Computed values

| Formula | Symmetry | Case | Theory | Result |
|---|---|---|---|---|
| Mg2VO3 | C2/m | - | DFT (PBEsol) | maximum zone-centre phonon frequency ω_max of the modelled cell 648.2 cm^-1; largest atomic spin magnetic moment 2.005 μB |
| Hg4SSe2Te | I-42m | - | PET-OMAD-S (machine-learned potential) | maximum zone-centre phonon frequency ω_max of the modelled cell 243.9 cm^-1; total energy with respect to the P-4m2-ordered phase 1.055 meV per atom |
| Ti3CoS6 | R3 | R3 ordered phase, 55% dissimilar pairs | PET-OMat-S (machine-learned potential) | maximum zone-centre phonon frequency ω_max of the modelled cell 366.4 cm^-1; total energy with respect to the R-3-ordered phase 73.72 meV per atom |
| MgAg2SiTeSe3 | Cc | - | PET-OMAD-S (machine-learned potential) | maximum zone-centre phonon frequency ω_max of the modelled cell 361.3 cm^-1; energy difference ΔE with respect to the Cm arrangement having 67% dissimilar-atom pairs 126.5 meV per atom |